Computed values

When tetragonal ZrNbC2 (P4/mmm, no. 123) is calculated with PBEsol (remark: doubtful), the energy relative to the composition-weighted average of ZrC and NbC in their Fm-3m forms is 9.521 meV atom⁻¹.

When cubic ZrNb3C4 (Pm-3m, no. 221) is calculated with PBE (remark: doubtful: it includes the strain energy of another functional's geometry), the energy relative to the composition-weighted average of ZrC and NbC in their Fm-3m forms is -2.720 meV atom⁻¹.

We ran LDA on Zr3NbC4 (Pm-3m) and found that its energy relative to the composition-weighted average of ZrC and NbC in their Fm-3m forms is -2.569 meV atom⁻¹.